Computed values

We ran r²SCANh on cubic AcKTe2 (Fm-3m) and found that its calculated band-gap energy is 1.7 eV. We ran r²SCAN+rVV10 on tetragonal Nd2SSi3Th2 (P4/mmm) (remark: 4f levels left out) and found that its calculated band-gap energy is 0.0 eV. When hexagonal Bi2Ge2Te5 (P-3m1) is calculated with HSE, the calculated band-gap energy is 1.0 eV. When CsPt2S3 (R-3m) is calculated with r²SCAN+rVV10, the calculated band-gap energy is 1.4 eV. We ran HSE on tetragonal As4GaLiMn4 (I-42m) and found that its calculated band-gap energy is 1.3 eV. We ran r²SCAN on tetragonal CaCoSi3 (I4mm) and found that its calculated band-gap energy is 0.0 eV. We ran HSE on K2ThI6 (P-31m) and found that its calculated band-gap energy is 4.3 eV. We ran HSE on orthorhombic rubidium lead fluoride (Pna2_1) and found that its calculated band-gap energy is 5.0 eV. We ran DD-r²SCANH with spin-orbit coupling on RbKAuSb (Pmmn) and found that its calculated band-gap energy is 1.8 eV. We ran HSE on CuIn3P2Te2 (P-4m2) and found that its calculated band-gap energy is 0.8 eV. When YAgS2 (R-3m) is calculated with r²SCAN+rVV10, the calculated band-gap energy is 2.3 eV. We ran r²SCANh on tetragonal K2O4SiZn (I-4) and found that its calculated band-gap energy is 5.2 eV. When trigonal As2Bi2Ge2Se3 (P-3m1) is calculated with HSE06 with spin-orbit coupling, the calculated band-gap energy is 0.3 eV. When cubic AcO6Ra2Ta (Fm-3m) is calculated with HSE, the calculated band-gap energy is 5.0 eV. When PbGeF8 (C2/m) is calculated with r²SCANh, the calculated band-gap energy is 4.5 eV. When CsVP2S7 (C2) is calculated with GGA-PBE, the calculated band-gap energy is 0.3 eV. When tetragonal BBaCo2Zn2 (P4/mmm) is calculated with r²SCAN, the calculated band-gap energy is 0.0 eV. When orthorhombic CsO4TlW (Pnma) is calculated with HSEsol, the calculated band-gap energy is 4.8 eV. We ran r²SCAN on rhombohedral Al8Cu4Ni (R-3m) and found that its calculated band-gap energy is 0.0 eV. When tetragonal AgAlSiTe4 (I-4) is calculated with HSE, the calculated band-gap energy is 1.9 eV. When hexagonal lead monoxide (P6_3/m) is calculated with HSE, the calculated band-gap energy is 3.0 eV. In the lab, PbO (α-PbO litharge, tetragonal, P4/nmm) shows a band gap of 1.92 eV. We ran r²SCAN on monoclinic N5Ti3Zr (Cm) and found that its calculated band-gap energy is 0.0 eV. When tetragonal O3Tl2V (I4mm) is calculated with r²SCAN+rVV10, the calculated band-gap energy is 0.1 eV. When tetragonal AgCs2F6Fe (P4/mmm) is calculated with r²SCAN+U, the calculated band-gap energy is 1.4 eV. When Cu2FeVO4 (P21/m) is calculated with r²SCAN+U, the calculated band-gap energy is 0.8 eV. We ran HSE on orthorhombic Na2S4Zn3 (Ibam) and found that its calculated band-gap energy is 3.2 eV. When tetragonal Ag2CsPS4 (I-42m) is calculated with r²SCAN+rVV10, the calculated band-gap energy is 1.6 eV. When rhombohedral AgAu3Se2 (R-3m) is calculated with HSE, the calculated band-gap energy is 3.5 eV. When hexagonal PPtY (P6_3/mmc) is calculated with GGA-PBE, the calculated band-gap energy is 0.0 eV. When LiYSe2 (I41/amd) is calculated with r²SCAN+D4, the calculated band-gap energy is 2.0 eV. When tetragonal LuO6SbSr2 (I4/m) is calculated with DD-r²SCANH with spin-orbit coupling, the calculated band-gap energy is 6.9 eV. We ran HSE on orthorhombic Lu3PS3 (Pmmm) and found that its calculated band-gap energy is 0.9 eV.